{"formula": "Si2H6* → SiH3SiH2* + H* on Ru(0001) precovered with 11.8 F/nm²", "case": "slab area 1.02 × 10⁻¹⁴ cm² per cell", "xc": "harmonic transition-state theory on RPBE//rev-vdW-DF2", "remark": "it may split as it lands; the barrier may be too high, as the path starts above the reactants' lowest state; an earlier saddle may be higher", "log10 of the forward rate constant in s⁻¹ (200 °C)": 5.3, "log10 of the forward rate constant in s⁻¹ (300 °C)": 6.8, "log10 of the forward rate constant in s⁻¹ (400 °C)": 7.9}
{"formula": "cubic Sc2O3", "sg": "Ia-3", "case": "Y migration by the vacancy mechanism, path: the lowest for long-range travel along one line, on Sc's site, paired with a vacancy of Sc, charge -3", "xc": "DFT (r2SCAN)", "remark": "a rival form or path lies close; not checked against measurements", "lowest principal value of the saddle's elastic dipole less the ground state's orientation average (positive if it expands the crystal) [eV]": -10.2, "middle principal value of the saddle's elastic dipole less the ground state's orientation average (positive if it expands the crystal) [eV]": 0.5, "highest principal value of the saddle's elastic dipole less the ground state's orientation average (positive if it expands the crystal) [eV]": 11.6}
{"formula": "amorphous In-Ga-Zn oxide (In:Ga:Zn = 2:3:1)", "case": "O atom (bonded to 2 In and 1 Ga; 2.68 Å from the defect) at an O vacancy holding two H (charge 0; as two H on metals; the missing O was bonded to 2 In and 2 Ga; nearest metals Ga at 2.2 Å, In at 2.3 Å, In at 2.4 Å, Ga at 2.5 Å and In at 3.4 Å)", "xc": "HSE06 on r²SCAN geometries", "remark": "such values missed their lab check; a learned potential made the glass", "quadrupole coupling C_Q of ¹⁷O [MHz]": 5.80}
{"formula": "single Mo adatom at a triangular-microfacet step edge (B step) on the (0001) face of Os", "xc": "DFT (PBEsol)", "remark": "the same calculation in r2SCAN+rVV10 missed its lab check on barriers", "hopping barrier on the upper terrace [eV]": 0.680, "hopping barrier along the step's foot [eV]": 0.821, "barrier for descending the step by a hop, from its upper edge [eV]": 0.838, "Ehrlich-Schwoebel barrier by a hop (descent saddle less terrace saddle) [eV]": 0.306, "barrier for descending the step by exchange, from its upper edge [eV]": 1.101, "Ehrlich-Schwoebel barrier by exchange (descent saddle less terrace saddle) [eV]": 0.570}
{"formula": "freestanding Hf0.5Zr0.5O2 membrane with (101) faces and 6 cation layers, derived from the tetragonal P42/nmc polymorph", "case": "indexed on a 3.6 × 3.6 × 5.2 Å cell, Hf and Zr in alternate planes, 1×2 cell, bare, doped with 2 Y for Hf and 1 O vacancy per 90 Å² cell, dopants in the middle layers", "xc": "PBEsol on r²SCAN+rVV10 geometries", "remark": "not checked against measurements", "solution energy (taking up bixbyite Y2O3 and giving off monoclinic HfO2) [eV per Y]": -0.195}
{"formula": "gaseous c-C4H8", "case": "name: cyclobutane", "xc": "binary-encounter-Bethe (BEB) theory on G0W0 levels//ωB97X-D3(BJ)", "remark": "this method missed its lab check", "peak total electron-impact ionization cross section [Å²]": 11.3}
{"formula": "Mo at the Σ9 symmetric tilt grain boundary with [1-10] tilt axis and (114) habit plane in fcc Rh", "case": "replacing Rh at the most open boundary site, coverage of one solute atom per 1.23 nm²", "xc": "DFT (r2SCAN)", "remark": "this method missed its lab check", "segregation energy from a substitutional site in bulk Rh (negative if bound) [eV]": -0.07}
{"formula": "single Ir adatom at a triangular-microfacet step edge (B step) on the (0001) face of Mg", "xc": "DFT (PBEsol)", "remark": "the adatom is metastable, as it's lower once it enters or rearranges the surface", "energy at the step's foot relative to the terrace [eV]": -1.499}
{"formula": "GaN (gallium nitride)", "case": "H in an interstitial position paired with F replacing N (H_i–F_N), total spin moment of 0 μB in the +3 charge state and 1 μB in the +2 charge state", "xc": "DD-r²SCAN", "remark": "one charge is never the lowest (negative U); the pair isn't bound at some charges; one vibration describes it poorly; from an extrapolated curve; such barriers missed their lab check, and real ones can be far lower", "classical capture barrier from the configuration-coordinate curves (electron capture at charge +3) [eV]": 0.01, "Marcus capture barrier (electron capture at charge +3) [eV]": 0.02, "Marcus capture barrier (hole capture at charge +2) [eV]": 0.54}
{"formula": "P6_3mc AlN with a substitutional Sn_Al concentration of 6.7×10²⁰ cm⁻³ (1.39% of Al sites)", "case": "periodic dopants in charge state q = 0, undoped lattice parameters from r2SCAN, w/o SOC", "xc": "LAK on r²SCAN geometries", "remark": "not checked against measurements", "calculated band gap of the undoped host [eV]": 5.366, "calculated gap between the doped cell's filled and empty bands (at the sampled k-points) [eV]": 0.939}
{"formula": "a-In-Zn-O (cation ratio In:Zn = 5:1)", "case": "O atom (bonded to 3 In at 2.09 to 2.13 Å) (the higher in coupling of 2 such), quenched structure 6, no defects", "xc": "r²SCAN with semicore states", "remark": "such values missed their lab check; a learned potential made the glass", "quadrupole coupling C_Q of ¹⁷O [MHz]": 5.56}
{"formula": "α-cristobalite SiO2(101) at a single-silanol coverage of 4.9 groups/nm²", "case": "etch step H(g) → H (on the site's own Si), with the surface's Si-C parted (the first reaction of H• near the Si-O back bond of (*CH2)2(*O)SiF; CH2 in place of two of the site's O neighbours), simulation box with 1.63 nm² in-plane area", "xc": "r²SCAN+rVV10", "remark": "charges from the smooth valence density", "Bader charge of the reacting Si atom at the transition state [e]": 2.96, "Bader charge of the reacting H atom at the transition state [e]": -0.27}
{"formula": "ZnF2(110) with one added ZnF2 unit", "case": "reaction Zn* + 2 F* + Si(CH3)3(OCH3)(g) → ZnF(OCH3)(g) + SiF(CH3)3(g) at the added Zn atom (originally bonded to 5 F), 1.65 nm² cell", "xc": "RPBE//r²SCAN+rVV10", "remark": "r2SCAN+rVV10 missed its lab check on which materials etch", "overall reaction energy per atom removed [eV]": 0.49}
{"formula": "As substituting for In near the interface of HfO2 with In-terminated InAs(001)", "case": "6.7 Å into the InAs from interface 2, the lower cation-terminated (001) face of InAs against HfO2, at a site bonded to 4 As", "xc": "hybrid DFT (HSE06)", "remark": "one site in one model; shallow levels aren't counted", "stable charge across the gap of InAs [e]": 2}
{"formula": "a-In-Ga-O (cation ratio In:Ga = 1:2)", "case": "H atom (neighbours Ga at 1.58 Å (which has 3 O), Ga at 1.89 Å (4 O), In at 2.42 Å (4 O); nearest O at 2.51 and 2.63 Å) at an O vacancy holding one H (charge 0; as H on metal; the missing O was bonded to 1 In and 3 Ga; nearest metals Ga at 1.4 Å, Ga at 2.2 Å, In at 2.3 Å, Ga at 2.7 Å and Ga at 3.3 Å)", "xc": "LAK on r²SCAN geometries", "remark": "a learned potential made the glass; it may ionize in a larger cell; this form is never the stable one in HSE06", "net s spin on the atom (in its PAW sphere) [electrons]": -0.002}
{"formula": "zinc-blende Si0.5Ge0.5", "case": "Re replacing Si (ReSi), an ordered alloy, charge 0, spin 1/2, about D2d symmetry, nucleus: Si with 4 Ge at 2.40 Å, 7.85 Å from the atom with the most spin, mean of 4 alike", "xc": "DD-PBE0 on HSE06 geometries", "net spin on the atom (in its Voronoi cell) [electrons]": -0.002}